DFT results

Zn₂CuGe [P6₃/mmc] / MACE-MPA-0 (machine-learned potential) / lowest zone-center optical phonon frequency (negative if imaginary): 30.67 cm-1
Pd₅CrAs [P4/mmm] / PET-OMat-S (machine-learned potential) (remark: not the ground state) / lowest zone-center optical phonon frequency (negative if imaginary): 91.62 cm-1
ZrNbSi2Sb2 [P4mm] / PET-OMAD-S (machine-learned potential) / lowest zone-center optical phonon frequency (negative if imaginary): 103.2 cm-1
GaIr₂W [P4/mmm] / MACE-MPA-0 (machine-learned potential) / lowest zone-center optical phonon frequency (negative if imaginary): 88.19 cm-1
MoCo₃Nb₂ [R3̄m] / SevenNet-0 (machine-learned potential) / lowest zone-center optical phonon frequency (negative if imaginary): 58.42 cm-1
AuCa₂P [R3m] / LC-ωPBE+SOC / lowest zone-center optical phonon frequency (negative if imaginary): 64.04 cm-1
Al₆AgCoRu₂ [Amm2] / PET-OMat-S (machine-learned potential) / lowest zone-center optical phonon frequency (negative if imaginary): 60.35 cm-1
Ag₄HfSc₅ [P4/mmm] / PET-OMat-S (machine-learned potential) / lowest zone-center optical phonon frequency (negative if imaginary): 44.71 cm-1